{"formula": "diffusion of the interstitial O along the coincidence interface of tetragonal MoSi2(110) with two sheets of graphene", "case": "4:13 surface unit cell match, twist angle 13.9°, graphene strain 2.1% and 1.8%", "xc": "RPBE+D4", "remark": "the same calculation in r2SCAN missed its lab check; an idealized interface", "segregation energy referenced to the identical defect in bulk MoSi₂ (negative values favor segregation) [eV]": -4.35}
{"formula": "diffusion of the Si vacancy along the coincidence interface of tetragonal MoSi2(110) with N-terminated WC-type TaN(0001)", "case": "lattices matched 4:9 by surface cells, in-plane rotation 0.1°, TaN lattice strained to fit by 2.8% and 2.5%", "xc": "PBEsol", "remark": "the same calculation in r2SCAN missed its lab check; an idealized interface", "segregation energy referenced to the identical defect in bulk MoSi₂ (negative values favor segregation) [eV]": -1.30}
{"formula": "diffusion of the Mo vacancy along the coincidence interface of tetragonal MoSi2(110) with N-terminated TiN(111)", "case": "lattices matched 4:9 by surface cells, in-plane rotation 0.1°, TiN lattice strained to fit by 0.9% and 0.6%", "xc": "r²SCAN", "remark": "this method missed its lab check; an idealized interface; not relaxed in its magnetic state", "segregation energy referenced to the identical defect in bulk MoSi₂ (negative values favor segregation) [eV]": -3.02}
{"formula": "diffusion of the pair of substitutional Al and a vacancy on Si sites along the (114)[1-10] symmetric tilt grain boundary in C11b MoSi2", "xc": "r²SCAN", "remark": "not checked against measurements", "segregation energy referenced to the identical defect in bulk MoSi₂ (negative values favor segregation) [eV]": -2.42}